SiOF₂ (space group #4) | r²SCAN+rVV10 shifted to the HSE06 gap | refractive index extrapolated to infinite wavelength: 1.40 | electronic contribution to the dielectric constant: 1.96 | refractive index n (λ = 589 nm): 1.40 | Δn (long-wavelength limit): 0.009 | birefringence at 589 nm: 0.009 | constringence: 110
Sn₂CrRbCl₈ (space group #2) | r²SCAN+U+rVV10 shifted to the HSE06 gap | refractive index extrapolated to infinite wavelength: 1.95 | electronic contribution to the dielectric constant: 3.79 | refractive index n (λ = 589 nm): 2.01 | Δn (long-wavelength limit): 0.074 | birefringence at 589 nm: 0.086 | constringence: 20
V₂MgI₆ (space group #12) | r²SCAN+U+rVV10 shifted to the HSE06 gap | refractive index extrapolated to infinite wavelength: 2.09 | electronic contribution to the dielectric constant: 4.37 | refractive index n (λ = 589 nm): 2.16 | Δn (long-wavelength limit): 0.064 | birefringence at 589 nm: 0.076 | constringence: 23
TcSeS (space group #216) | r²SCAN shifted to the HSE06 gap | refractive index extrapolated to infinite wavelength: 4.08 | electronic contribution to the dielectric constant: 16.6 | refractive index n (λ = 589 nm): 4.42 | energy at which direct absorption first reaches 1 per micrometre: 0.97 eV | theoretical absorption threshold measured from the band-gap energy: 0.35 eV | energy at which direct absorption first reaches 10 per micrometre: 1.51 eV
YTmTl₂Se₄ (space group #10) | r²SCAN+rVV10 shifted to the HSE06 gap | refractive index extrapolated to infinite wavelength: 2.71 | electronic contribution to the dielectric constant: 7.37 | refractive index n (λ = 589 nm): 2.95 | Δn (long-wavelength limit): 0.111 | birefringence at 589 nm: 0.143 | energy at which direct absorption first reaches 1 per micrometre: 3.00 eV
Rb3GaBi2 (space group Ibam) | r²SCAN+rVV10 shifted to the HSE06 gap | refractive index extrapolated to infinite wavelength: 3.18 | electronic contribution to the dielectric constant: 10.1 | refractive index n (λ = 589 nm): 3.11 | Δn (long-wavelength limit): 0.199 | birefringence at 589 nm: 0.974 | energy at which direct absorption first reaches 1 per micrometre: 0.64 eV
Pr4NdN5 (space group I4) | r²SCAN shifted to the HSE06 gap | refractive index extrapolated to infinite wavelength: 3.46 | electronic contribution to the dielectric constant: 12.0 | refractive index n (λ = 589 nm): 2.92 | Δn (long-wavelength limit): 0.538 | birefringence at 589 nm: 0.242 | energy at which direct absorption first reaches 1 per micrometre: 0.66 eV
V₆FeSb₃O₂₄ (space group #146) | r²SCAN+U shifted to the HSE06 gap | refractive index extrapolated to infinite wavelength: 1.94 | electronic contribution to the dielectric constant: 3.76 | refractive index n (λ = 589 nm): 2.00 | Δn (long-wavelength limit): 0.009 | birefringence at 589 nm: 0.010 | constringence: 20